| formula | method | remark | dissociation energy at 0 K [eV] |
|---|---|---|---|
| the gas-phase dissociation VCp⁻ → V + Cp⁻ | ωB97M-V//ωB97X-D3(BJ) | not checked against measurements; a ground state's spin is unsure | 2.00 |